{"formula": "RhAl", "sg": "P6_3/mmc, No. 194", "xc": "DFT-PBEsol", "theoretical density [g/cm³]": 7.826, "⟨d_NN⟩ [Å]": 2.559, "cell length a [Å]": 2.848, "cell parameter along the c axis [Å]": 7.844, "mean distance d_avg of the 12 nearest atoms from the Rh site [Å]": 2.704, "experiment": "RhAl (Pm-3m): density = 8.1 g/cm³ (X-ray)"}
{"formula": "MnB4", "sg": "Immm", "case": "spins alternating (001) planes", "xc": "DFT-PBEsol", "theoretical density [g/cm³]": 4.531, "⟨d_NN⟩ [Å]": 1.773, "experiment": "MnB4 (monoclinic): density = 4.45 g/cm³ (theoretical density)"}
{"formula": "WHfSSe3", "sg": "P3m1, No. 156", "xc": "PBE+D3(BJ)", "theoretical density [g/cm³]": 8.243, "⟨d_NN⟩ [Å]": 2.561, "cell length a [Å]": 3.422, "cell parameter along the c axis [Å]": 12.54, "mean distance d_avg of the 6 nearest atoms from the Hf site [Å]": 2.582}
{"formula": "PdPtNi2", "sg": "P4mm, No. 99", "xc": "DFT-PBE", "theoretical density [g/cm³]": 13.09, "⟨d_NN⟩ [Å]": 2.541, "cell length a [Å]": 2.714, "cell parameter along the c axis [Å]": 7.217, "mean distance d_avg of the 12 nearest atoms from the Pd site [Å]": 2.730}
{"formula": "IrRu2Ni", "sg": "P-6m2, No. 187", "xc": "DFT-PBE", "theoretical density [g/cm³]": 14.05, "⟨d_NN⟩ [Å]": 2.602, "cell length a [Å]": 2.706, "cell parameter along the c axis [Å]": 8.446, "mean distance d_avg of the 12 nearest atoms from the Ir site [Å]": 2.691}
{"formula": "La2RuAlO6", "sg": "P4/mmm, No. 123", "xc": "DFT-PBE", "theoretical density [g/cm³]": 7.068, "⟨d_NN⟩ [Å]": 2.066, "cell length a [Å]": 5.542, "cell parameter along the c axis [Å]": 3.839, "mean distance d_avg of the 6 nearest atoms from the Ru site [Å]": 1.997}
{"formula": "ordered SrZr0.5Ti0.5O3", "sg": "I4/m, No. 87", "xc": "DFT-PBE", "theoretical density [g/cm³]": 5.161, "⟨d_NN⟩ [Å]": 2.125, "cell length a [Å]": 5.688, "cell parameter along the c axis [Å]": 8.162, "shortest interatomic distance involving Ti [Å]": 1.982}
{"formula": "t-BaSnF4", "xc": "rev-vdW-DF2", "theoretical density [g/cm³]": 5.279, "⟨d_NN⟩ [Å]": 2.344, "cell length a [Å]": 4.392, "cell parameter along the c axis [Å]": 10.83, "mean distance d_avg of the 4 nearest atoms from the Ba site [Å]": 2.643, "experiment": "density = 5.15 g/cm³ (tetragonal, X-ray density), a = 4.344, c = 11.232 Å (tetragonal, powder, precipitated and leached in water, crystallites about 14 by 46 nm, X-ray diffraction)"}
{"formula": "Fe3Si", "sg": "Fm-3m, No. 225", "xc": "DFT-PBE", "theoretical density [g/cm³]": 7.389, "⟨d_NN⟩ [Å]": 2.426, "cell length a [Å]": 5.602, "mean distance d_avg of the 8 nearest atoms from the Si site [Å]": 2.426, "experiment": "density = 7.191 g/cm³ (single crystal, 293 K), a = 5.64 Å"}
{"formula": "La5ScO9", "sg": "P3m1, No. 156", "xc": "DFT-PBE", "theoretical density [g/cm³]": 6.208, "⟨d_NN⟩ [Å]": 2.356, "cell length a [Å]": 3.878, "cell parameter along the c axis [Å]": 18.15, "mean distance d_avg of the 4 nearest atoms from the Sc site [Å]": 2.202}
{"formula": "BiLiOS", "sg": "P4/nmm, No. 129", "xc": "PBE+D3(BJ)", "theoretical density [g/cm³]": 6.849, "⟨d_NN⟩ [Å]": 2.359, "cell length a [Å]": 3.891, "cell parameter along the c axis [Å]": 8.454, "mean distance d_avg of the 4 nearest atoms from the Bi site [Å]": 2.325}
{"formula": "α-Sn", "xc": "DFT-PBE", "theoretical density [g/cm³]": 5.357, "⟨d_NN⟩ [Å]": 2.881, "cell length a [Å]": 6.652, "mean distance d_avg of the 4 nearest atoms from the Sn site [Å]": 2.881, "experiment": "density = 5.76 g/cm³ (gray), a = 6.47 Å (α)"}
{"formula": "SnTiO2", "sg": "P-6, No. 174", "xc": "DFT-PBE", "theoretical density [g/cm³]": 5.625, "⟨d_NN⟩ [Å]": 2.118, "cell length a [Å]": 5.963, "cell parameter along the c axis [Å]": 5.710, "avg. 1NN shell distance (Sn site) [Å]": 2.724}
{"formula": "BaSe", "sg": "P6_3/mmc, No. 194", "case": "pressure: 0.5 GPa, input structure: P63/mmc", "xc": "DFT-r2SCAN", "theoretical density [g/cm³]": 4.980, "⟨d_NN⟩ [Å]": 3.309, "shortest interatomic distance involving Ba [Å]": 3.309, "experiment": "BaSe (cubic, Fm-3m) at ambient pressure: density = 5.02 g/cm³ (298 K)"}
{"formula": "Ir3MnN", "sg": "Pm-3m, No. 221", "xc": "DFT-PBE", "remark": "not the ground state", "theoretical density [g/cm³]": 15.79, "⟨d_NN⟩ [Å]": 2.208, "cell length a [Å]": 4.079, "mean distance d_avg of the 12 nearest atoms from the Mn site [Å]": 2.884}
{"formula": "Sn6C5Ge", "sg": "P3m1, No. 156", "xc": "r2SCAN+rVV10", "theoretical density [g/cm³]": 6.625, "⟨d_NN⟩ [Å]": 2.217, "cell length a [Å]": 3.649, "cell parameter along the c axis [Å]": 18.37, "avg. 1NN shell distance (Sn site) [Å]": 2.211}
{"formula": "Rb2WI6", "sg": "Fm-3m, No. 225", "xc": "DFT-PBE", "theoretical density [g/cm³]": 4.837, "⟨d_NN⟩ [Å]": 3.053, "cell length a [Å]": 11.53, "avg. 1NN shell distance (I site) [Å]": 2.760}
{"formula": "Pb3ZrHf2O9", "sg": "P4/mmm, No. 123", "xc": "DFT-PBEsol", "theoretical density [g/cm³]": 9.563, "⟨d_NN⟩ [Å]": 2.232, "cell length a [Å]": 4.126, "cell parameter along the c axis [Å]": 12.38, "mean distance d_avg of the 12 nearest atoms from the Pb site [Å]": 2.918}
{"formula": "ordered Mg0.4Cd0.6O", "sg": "R3m, No. 160", "xc": "DFT-PBE", "theoretical density [g/cm³]": 5.135, "⟨d_NN⟩ [Å]": 2.096, "cell length a [Å]": 3.459, "cell parameter along the c axis [Å]": 43.60, "mean distance d_avg of the 4 nearest atoms from the Cd site [Å]": 2.203}
{"formula": "AgSn3", "sg": "P-6m2, No. 187", "xc": "DFT-PBE", "theoretical density [g/cm³]": 7.604, "⟨d_NN⟩ [Å]": 3.105, "cell length a [Å]": 3.372, "cell parameter along the c axis [Å]": 10.29, "mean distance d_avg of the 12 nearest atoms from the Sn site [Å]": 3.337}
{"formula": "ordered ZrSe0.5Te1.5", "sg": "P3m1, No. 156", "xc": "rev-vdW-DF2", "theoretical density [g/cm³]": 6.100, "⟨d_NN⟩ [Å]": 2.850, "cell length a [Å]": 3.847, "cell parameter along the c axis [Å]": 13.68, "mean distance d_avg of the 6 nearest atoms from the Zr site [Å]": 2.871}
{"formula": "H4PF", "sg": "P6_3mc, No. 186", "xc": "DFT-PBE", "theoretical density [g/cm³]": 0.920, "⟨d_NN⟩ [Å]": 1.493, "cell length a [Å]": 5.182, "cell parameter along the c axis [Å]": 8.382, "mean distance d_avg of the 4 nearest atoms from the P site [Å]": 1.450}
{"formula": "PbSi4C5", "sg": "R3m", "xc": "DFT-PBE", "theoretical density [g/cm³]": 5.273, "⟨d_NN⟩ [Å]": 1.915, "cell length a [Å]": 3.218, "cell parameter along the c axis [Å]": 40.00, "mean distance d_avg of the 4 nearest atoms from the Pb site [Å]": 2.185}
{"formula": "SbGa2N3", "sg": "P3m1, No. 156", "xc": "DFT (LDA)", "theoretical density [g/cm³]": 6.569, "⟨d_NN⟩ [Å]": 1.991, "cell length a [Å]": 3.182, "cell parameter along the c axis [Å]": 17.48, "mean distance d_avg of the 4 nearest atoms from the Sb site [Å]": 2.255}